Calculated properties

According to DFT-PBE, a 2D sheet of PbSe (-1.2% in-plane biaxial strain) has a theoretical band gap Eg of 1.19 eV.

At the PBE0@PBE level, orthorhombic AgNaGeO₃ (Pmm2, no. 25) shows a theoretical band gap Eg of 2.55 eV.

At the PW91 level, MoIr (R-3m) shows a theoretical band gap Eg of 0.00 eV. In the lab, MoIr (Pmma) shows a band gap of 0 eV (a metal, no gap).

According to DFT-PBE, Li2TaNbO6 (R3) (+1% biaxial strain in the (11-20) plane) has a theoretical band gap Eg of 3.46 eV.

According to revPBE, β-Ge3N4 (P63/m) has a theoretical band gap Eg of 1.49 eV.

At the r2SCAN+D3(BJ) level, trigonal Mo₂W₂S₇Se (P3m1, no. 156) (external pressure of 0.5 GPa) shows a theoretical band gap Eg of 0.80 eV.

At the GW (G0W0 from PBE) level, half-Heusler SnPtHf (in the unit cell of TiPtSn) shows a theoretical band gap Eg of 1.30 eV.

According to DFT-PBE, orthorhombic MoWN₂ (Pmm2, no. 25) (uniaxially strained by -3.6% along [001], zero transverse strain) has a theoretical band gap Eg of 0.00 eV.

According to SCAN, hexagonal MoWSb₂Cl₂ (P6̄m2, no. 187) has a theoretical band gap Eg of 0.00 eV.

According to GFN1-xTB (tight binding), tetragonal ZrSe₂ (I4₁/amd, no. 141) has a theoretical band gap Eg of 0.48 eV. Measurements on ZrSe2 (1T, P-3m1) find a band gap of 1.1 eV.

At the WC level, monoclinic InScN₂ (C2/m, no. 12) shows a theoretical band gap Eg of 1.43 eV.

At the DFT-PBE level, orthorhombic NbTiO₄ (Pmn2₁, no. 31) (+1.2% (100) biaxial strain) shows a theoretical band gap Eg of 0.00 eV.

At the PBE+D3(BJ) level, orthorhombic BAlAsSb (Pmm2, no. 25) shows a theoretical band gap Eg of 0.00 eV.

According to DFT-PBEsol, monoclinic CrMoW₂N₄ (Cm, no. 8) ((100) in-plane biaxial strain of +1.5%, no out-of-plane cell relaxation) (remark: doubtful) has a theoretical band gap Eg of 0.00 eV.

According to B3LYP, tetragonal Ca₄SeTe₃ (P4̄m2, no. 115) has a theoretical band gap Eg of 3.79 eV.

According to DFT-r2SCAN, HfZr2NbO8 (P-4m2) (+1.5% biaxial strain in the (001) plane, other dimensions held) has a theoretical band gap Eg of 0.00 eV.